Computed values

At the PBEsol level, SnTaO3 (C2) shows a calculated HOMO-LUMO energy gap ΔE_HL of 0.000 eV.

At the PBEsol level, PdAg3(100) surface (Pmmn) (7.0 Å film) shows a surface energy σ of 1.14 J m-2.

At the PBEsol level, Mg2ZnHgTe4 (Pm) (remark: doubtful) shows a static dielectric constant κ of 11.7.

According to GAM, a neutral W-on-Nb antisite in TaNb2WSe8 (Imm2) (24-atom cell) (remark: doubtful: the cell's symmetry or starting geometry may have kept it from a lower structure) has a density of electronic states g(E) within roughly 0.4 eV on either side of the Fermi level of 0.540 states/eV per atom.

At the WC level, the (101) surface of La6Sn3O2 (I4/mmm) (14.3 Å film) (remark: doubtful: it includes the strain energy of another functional's geometry) shows a surface energy σ of 0.83 J m-2.

According to PBEsol, NbV5 (P2/m) has an average volume per atom of 13.7 Å³/atom.

According to PET-OMat-S (machine-learned potential), the neutral Si vacancy (site 1 of 8) in Zr3Ti4NiSi8 (Pm) (32-atom cell, from the pure elements) has a formation energy of 2.46 eV.

According to HSEsol, Ba2TaS2Se2(100) surface (I4/mmm) (4.8 Å film) has a density of electronic states g(E) within roughly 0.2 eV on either side of the Fermi level of 0.458 states/eV per atom.

At the optB86b-vdW level, a film with its surfaces parallel to the (11-20) planes of CdInPSe (about 8 Å thick (on the ordered crystal's own axes)) shows an E_vac − E_VBM of 5.60 eV.

At the HSE06+D3(BJ) level, a Sb-for-Se substitution in Hf2TaS4Se2 (P-1) (1 in 8) shows a density of electronic states g(E) within roughly 0.4 eV on either side of the Fermi level of 0.172 states/eV per atom.

At the r2SCAN+SOC level, Hf3TiBi2P2(11-20) surface (P3m1) (9.4 Å film) shows an E_vac − E_F of 4.13 eV.

At the PBEsol level, a Mn-for-Ti substitution in TiO2-II (1 in 8) shows a ΔE_sub of 4.41 eV.

At the LDA level, the neutral S vacancy (site 6 of 10) in Ta3NbMoS10 (R3m) (45-atom cell) shows a density of electronic states g(E) within roughly 0.4 eV on either side of the Fermi level of 0.507 states/eV per atom.

According to HSE06, a neutral Cu vacancy (site 1 of 2) in CaPd6Cu6 (C2/m) (26-atom cell, from the pure elements) (remark: doubtful: it includes the strain energy of another functional's geometry) has a formation energy of 1.17 eV.

According to LDA, Sc2HfCu(110) surface (P4/mmm) (4.4 Å film) has a density of electronic states g(E) within roughly 0.2 eV on either side of the Fermi level of 1.138 states/eV per atom.

At the r2SCAN level, Ag5Cu3 (C2/m) shows a formation energy from the elements of 0.07 eV/atom.